Simulation summary

pristine m-ZrO2(-111) after substitution of S for 6.8 O/nm², reaction O(surface) + 1/2 S2(g) → S(surface) + 1/2 O2(g), 1.33 nm² cell; r2SCAN+rVV10 (remark: not checked against measurements); mean energy of reaction for building up this coverage from zero 1.91 eV
interstitial H in non-crystalline Ga-Zn oxide of metal ratio Ga:Zn = 5:1, 174-atom sample no. 7; HISS + transition-state theory with r2SCAN prefactors (remark: a learned potential made the glass; the activation energy is too high, to judge by measurements); log₁₀(D / cm² s⁻¹) at 100 °C for EF = E_CBM, including trapping at q = -1 -21.8; log₁₀(D / cm² s⁻¹) at 200 °C for EF = E_CBM, including trapping at q = -1 -17.5; log₁₀(D / cm² s⁻¹) at 300 °C for EF = E_CBM, including trapping at q = -1 -14.7; log₁₀(D / cm² s⁻¹) at 400 °C for EF = E_CBM, including trapping at q = -1 -12.7
bilayer of MoSSe (S-Mo-Se from the bottom) sliding from AbA BcB to AbA CaC stacking, sites lettered from the bottom, anions in capitals; optB86b-vdW (remark: not checked against measurements); lattice constant (fixed at the monolayer value) 3.225 Å; change in the electrostatic potential offset (upper vacuum plateau minus lower) 116.5 mV; out-of-plane 2D switchable polarisation (magnitude of ΔPz/2) 0.516 pC/m
gaseous PbI4, name: lead tetraiodide; CCSD(T)//ωB97X-D3(BJ) (remark: not checked against measurements; probably a little low, as the bonds to iodine come out too short); EA_vert 2.68 eV; VDE of the anion 3.59 eV